First-principles data

We ran DD-r2SCAN on a pair made of P replacing Si and P replacing Si in α-quartz silica in P3221 (net spin 1 μB at charge -1 and 0 μB at charge -2, in a metastable form at charge -2) (remark: one charge is never the lowest (negative U); it has rearranged away from the named sites) and found that its (2-/-) level relative to the valence band maximum is 8.31 eV and its (2-/-) level's depth below the conduction band minimum is 2.27 eV.

As measured, SiC (4H, P63mc) has a defect level above the valence band of 0.628 eV (single crystal, for B, acceptor). We ran HSE06 on B replacing Si in 4H-silicon carbide in P63mc (on the 2b site with 4 C neighbours at a mean 1.89 Å) (remark: the host's gap may be too narrow; not checked against measurements) and found that its (-/0) level relative to the valence band maximum is 0.26 eV.

We ran r2SCAN on In on the P site in indium phosphide (net spin 0 μB at charge +4 and 1 μB at charge +3) (remark: one charge is never the lowest (negative U); one charge would lose its carrier to a band; this method missed its lab check) and found that its (3+/4+) level relative to the valence band maximum is -0.05 eV and its (3+/4+) level's depth below the conduction band minimum is 1.08 eV.

When Sr replacing Al in AlGa3P4 in P-43m (an ordered alloy) is calculated with DD-RSH-CAM (remark: this method missed its lab check), the (0/+) level relative to the valence band maximum is 0.14 eV, the (0/+) level's depth below the conduction band minimum is 2.23 eV, the (-/0) level relative to the valence band maximum is 0.77 eV and the (-/0) level's depth below the conduction band minimum is 1.60 eV.

We ran r2SCAN+rVV10 on Ni_W–V_Se complex in free-standing monolayer 2H-WSe2 (remark: such values missed their lab check) and found that its (0/+) level relative to the valence band maximum is 0.15 eV, its (0/+) level's depth below the conduction band minimum is 1.55 eV, its (+1/0) charge transition level relative to the vacuum level is -5.20 eV, its (-/0) level relative to the valence band maximum is 1.12 eV, its (-/0) level's depth below the conduction band minimum is 0.58 eV and its (0/-1) charge transition level relative to the vacuum level is -4.23 eV.

When P replacing Al in aluminum nitride (net spin 0 μB at charge 0 and 1 μB at charge -1) is calculated with HISS (remark: one charge is never the lowest (negative U); this method missed its lab check), the (-/0) level relative to the valence band maximum is 5.46 eV and the (-/0) level's depth below the conduction band minimum is 1.15 eV.

We ran DD-RSH-CAM on K replacing B in Al7BN8 in Cm (an ordered alloy) (remark: not converged with the cell's size) and found that its (2-/-) level relative to the valence band maximum is 2.06 eV and its (2-/-) level's depth below the conduction band minimum is 3.83 eV.

When Co on Zn's site in wurtzite ZnO in P63mc (net spin 4 μB at charge +1 and 3 μB at charge 0) is calculated with HISS (remark: this method missed its lab check), the (0/+) level relative to the valence band maximum is 1.23 eV and the (0/+) level's depth below the conduction band minimum is 2.23 eV.

We ran DD-RSH-CAM on Na replacing W in 2H-tungsten disulfide in P63/mmc (remark: a charge may not be stable) and found that its (3-/2-) level relative to the valence band maximum is 1.62 eV and its (3-/2-) level's depth below the conduction band minimum is 0.00 eV.

We ran G₀W₀@r2SCAN + r2SCAN relaxation energies on Pb replacing Be in bromellite (beryllium oxide) (remark: spin-orbit coupling matters here, and is left out; an unsure finite-size correction; the host's gap may be too narrow; not converged with the cell's size; not checked against measurements) and found that its (+/2+) level relative to the valence band maximum is 3.62 eV.

When a pair made of Sc replacing Ga and a vacant Ga site in gallium nitride (in its lowest form at each charge) is calculated with r2SCAN (remark: not checked against measurements), the (2-/-) level relative to the valence band maximum is 1.37 eV, the pressure dependence of the (-1/-2) level above EV, d(ET − EV)/dP is 3 meV/GPa and the pressure coefficient of the energy separation from the (-1/-2) level up to the CBM is 32 meV/GPa.

We ran r2SCAN+rVV10 with HSE06 band edges on Rh on Mg's site in Mg3CdTe4 in P-43m (an ordered alloy) (remark: spin-orbit coupling matters here, and is left out; less sure for a partly filled d or f shell; a charge may not be stable; the host's gap may be too narrow) and found that its (+/2+) level relative to the valence band maximum is 0.18 eV and its (+/2+) level's depth below the conduction band minimum is 2.57 eV.

When Au at an interstitial site in trigonal yttrium oxyfluoride is calculated with DD-RSH-CAM (remark: a lower state may be missing; spin-orbit coupling matters here, and is left out; less sure for a partly filled d or f shell; the host's gap may be too wide; this method missed its lab check), the (+/3+) level relative to the valence band maximum is 2.53 eV and the (+/3+) level's depth below the conduction band minimum is 6.00 eV.

When a pair made of Au on a lattice site and the Si self-interstitial in silicon (net spin 1 μB at charge 0 and 0 μB at charge -1, in a metastable form at charge 0) is calculated with DD-r2SCAN (remark: it has rearranged away from the named sites; one charge is never the lowest (negative U)), the (-/0) level relative to the valence band maximum is 0.60 eV and the (-/0) level's depth below the conduction band minimum is 0.55 eV.

When C replacing Al in Al2SbAs in P-4m2 (an ordered alloy) is calculated with DD-RSH-CAM (remark: spin-orbit coupling matters here, and is left out; this method missed its lab check), the (0/+) level relative to the valence band maximum is 0.86 eV, the (0/+) level's depth below the conduction band minimum is 0.56 eV, the (-/0) level relative to the valence band maximum is 1.19 eV and the (-/0) level's depth below the conduction band minimum is 0.23 eV.

We ran HSE06 on an adatom of Pt on free-standing monolayer PdSe2 (pentagonal) (remark: such values missed their lab check) and found that its (2-/-) level relative to the valence band maximum is 2.69 eV, its (2-/-) level's depth below the conduction band minimum is -0.47 eV and its (-1/-2) charge transition level relative to the vacuum level is -3.29 eV.

When Sc on C's site in C in Fd-3m (net spin 0 μB at charge +1 and 1 μB at charge 0) is calculated with HISS (remark: the spin is unsure; may be a broken-symmetry spin state; this method missed its lab check), the (0/+) level relative to the valence band maximum is 1.17 eV and the (0/+) level's depth below the conduction band minimum is 4.85 eV.

We ran DD-r2SCAN on In on Ga's site next to a vacancy of O in β-Ga2O3 in C2/m (in its lowest form at each charge) (remark: the pair may not be bound; its two charges lie on unlike sites or axes; not checked against measurements) and found that its (0/2+) level relative to the valence band maximum is 3.26 eV, its pressure dependence of the (+2/0) level above EV, d(ET − EV)/dP is -27 meV/GPa and its pressure coefficient of the energy separation from the (+2/0) level up to the CBM is 72 meV/GPa.

We ran r2SCAN on O_i defect in amorphous Ga-Zn oxide, cation ratio Ga:Zn = 2:1 (at a site where it rests at charge 0 as a peroxide ion, with O bonded to Ga at 1.96 Å, Zn at 2.02 Å, and O bonded to Zn at 1.98 Å, Ga at 1.98 Å) (remark: a learned potential made the glass; not checked against measurements, and a related check on crystals missed; one site in one model; includes a lasting rearrangement of the glass) and found that its (2-/0) level relative to the valence band maximum is 0.45 eV.

When Au at an interstitial site in rhombohedral LAO in R-3c is calculated with DD-RSH-CAM (remark: a lower state may be missing; spin-orbit coupling matters here, and is left out; less sure for a partly filled d or f shell; r2SCAN misplaces the host's 4f levels; the host's gap may be too wide; this method missed its lab check), the (2+/3+) level relative to the valence band maximum is 2.56 eV, the (2+/3+) level's depth below the conduction band minimum is 3.86 eV, the (+/2+) level relative to the valence band maximum is 2.81 eV and the (+/2+) level's depth below the conduction band minimum is 3.61 eV.

When interstitial P in Al8SbAs7 in F-43m (an ordered alloy) is calculated with DD-RSH-CAM (remark: a lower state may be missing; the guest may have taken a host atom's site; a charge may not be stable; this method missed its lab check), the (+/3+) level relative to the valence band maximum is 0.12 eV and the (+/3+) level's depth below the conduction band minimum is 1.66 eV.

We ran DD-r2SCAN on a pair made of La replacing Al and a vacant O site in alpha-aluminum oxide in R-3c (net spin 1 μB at charge -1 and 0 μB at charge -2) (remark: the spin is unsure) and found that its (2-/-) level relative to the valence band maximum is 9.20 eV and its (2-/-) level's depth below the conduction band minimum is 0.95 eV.

When Ba replacing B in zinc-blende boron phosphide in F-43m is calculated with DD-RSH-CAM (remark: not converged with the cell's size; this method missed its lab check), the (0/+) level relative to the valence band maximum is 0.53 eV and the (0/+) level's depth below the conduction band minimum is 1.43 eV.

When Ti at an interstitial site in zinc-blende ZnS in F-43m is calculated with HSE06 (remark: a lower state may be missing; less sure for a partly filled d or f shell; a charge may not be stable; the host's gap may be too narrow; this method missed its lab check), the (3+/4+) level relative to the valence band maximum is 0.06 eV and the (3+/4+) level's depth below the conduction band minimum is 3.32 eV.

When As on Ga's site next to Mg on Ga's site in zinc-blende GaAs in F-43m (in its lowest form at each charge) is calculated with DD-r2SCAN, the (0/+) level relative to the valence band maximum is 0.65 eV, the pressure dependence of the (+1/0) level above EV, d(ET − EV)/dP is 16 meV/GPa and the pressure coefficient of the energy separation from the (+1/0) level up to the CBM is 98 meV/GPa.

We ran DD-r2SCAN on N on O's site in cubic Sc2O3 in Ia-3 (net spin 1 μB at charge +2 and 0 μB at charge +1) and found that its (+/2+) level relative to the valence band maximum is 2.42 eV and its (+/2+) level's depth below the conduction band minimum is 4.30 eV.

When C at an interstitial site in Al3InAs4 in P-43m (an ordered alloy) is calculated with r2SCAN with HSE06 band edges (remark: a lower state may be missing), the (0/+) level relative to the valence band maximum is 0.91 eV, the (0/+) level's depth below the conduction band minimum is 1.24 eV, the (-/0) level relative to the valence band maximum is 1.25 eV and the (-/0) level's depth below the conduction band minimum is 0.90 eV.

We ran r2SCAN with HSE06 band edges on Au replacing Ta in LiNbO3-type lithium tantalate (remark: spin-orbit coupling matters here, and is left out; less sure for a partly filled d or f shell; a charge may not be stable; the host's gap is unsure) and found that its (3-/2-) level relative to the valence band maximum is 3.54 eV, its (3-/2-) level's depth below the conduction band minimum is 1.90 eV, its (4-/3-) level relative to the valence band maximum is 3.61 eV and its (4-/3-) level's depth below the conduction band minimum is 1.83 eV.

When Co interstitial in a-LaAlO3 (mean over cells' lowest sites) is calculated with DD-PBE0 on r2SCAN geometries (remark: not checked against measurements; a learned potential made the glass; an electronic state is unsure), the (-/0) level relative to the valence band maximum is 5.64 eV.

We ran G₀W₀@r2SCAN + r2SCAN relaxation energies on Pd replacing Zn in inverse spinel zinc orthostannate in P4122 (on the 4a site with 6 O neighbours at a mean 2.13 Å) (remark: less sure for a partly filled d or f shell; the host's gap may be too narrow; not converged with the cell's size; not checked against measurements) and found that its (+/2+) level relative to the valence band maximum is 1.91 eV.

When interstitial W in MgAl2O4 spinel in Fd-3m is calculated with G₀W₀@r2SCAN + r2SCAN relaxation energies (remark: a lower state may be missing; spin-orbit coupling matters here, and is left out; less sure for a partly filled d or f shell; the host's gap may be too narrow; not converged with the cell's size; not checked against measurements), the (0/+) level relative to the valence band maximum is 6.53 eV, the (-/0) level relative to the valence band maximum is 7.27 eV and the (2-/-) level relative to the valence band maximum is 7.68 eV.

When Ca replacing Y in orthorhombic yttrium fluoride is calculated with HSE06 (remark: a lower state may be missing; the host's gap may be too narrow; not checked against measurements), the (0/+) level relative to the valence band maximum is 0.36 eV, the (0/+) level's depth below the conduction band minimum is 9.87 eV, the (-/0) level relative to the valence band maximum is 1.04 eV and the (-/0) level's depth below the conduction band minimum is 9.18 eV.